First-principles data

HSE06-D3(BJ)//r2SCAN+rVV10 with a ωB97M-V cluster correction gives the etch step (*O)2SiF2 + FNO(g) → (*O)SiF3 + *ONO (FNO breaking the Si-O back bond; once the site has reacted with 1 HF) on amorphous SiO2 with 4.1 × 10¹⁴ F atoms/cm² (at the Si that starts bonded to F at 1.56, F at 1.57, O at 1.60 and O at 1.60 Å, whose 1.60 Å bond breaks, 1.45 nm² cell) (remark: not checked against measurements; one patch of a glass that a learned potential made; one site of one small amorphous model; the surface is metastable, as it has a lower form) an adsorption energy before reaction (negative if bound) of -0.29 eV and a reaction energy (from the separated reactants to the product) of -0.10 eV.